Simulation summary

With DD-PBE0, we obtain for hydrogen interstitial in melt-quenched amorphous InGaZnO4 (270 K/ps) (E_F at CBM, ½H2 as reference state, 168-atom structure no. 5) (remark: a learned potential made the glass; not checked against measurements; includes a lasting rearrangement of the glass) a most-stable-site formation energy (charge -1, OH plus two adjacent trapped electrons) of -1.52 eV.